We ran r²SCAN on an O atom (bonded to 2 In and 1 Ga at 1.82 to 2.12 Å) in amorphous InGaZnO4 of low density (5.24 g/cm³) (defect-free, quenched sample 4) (remark: such values missed their lab check; a learned potential made the glass) and found that its ¹⁷O quadrupolar coupling constant C_Q is 5.65 MHz and its asymmetry parameter η of the electric field gradient tensor is 0.41.